{"compound": "amorphous InGaZnO₄ generated with a cooling rate of 3 K/ps", "system": "O atom (bonded to 1 In, 1 Ga and 2 Zn; 3.78 Å from the defect) at an O vacancy holding one H (charge -1; as H on metal; the missing O was bonded to 1 In, 1 Ga and 2 Zn; nearest metals Ga at 1.7 Å, Zn at 1.9 Å, In at 2.4 Å, Zn at 2.5 Å and Ga at 3.5 Å)", "method": "LAK on r²SCAN geometries", "remark": "such values missed their lab check; a learned potential made the glass; it may ionize in a larger cell; metals trap two of the electrons, and in HSE06 such forms are almost never as stable as charge +1", "quadrupole coupling C_Q of ¹⁷O [MHz]": 2.36}